Computed values

Formula & Symmetry & Method & Remark & Energy of mixing from Y4Ni4Ga and Y4Ru4Ga in the C2/m structure [meV/atom] \\
\hline
GaNi₂Ru₂Y₄ & Cm, no. 8 & HSEsol & doubtful: it includes the strain energy of another functional's geometry & -24.79 \\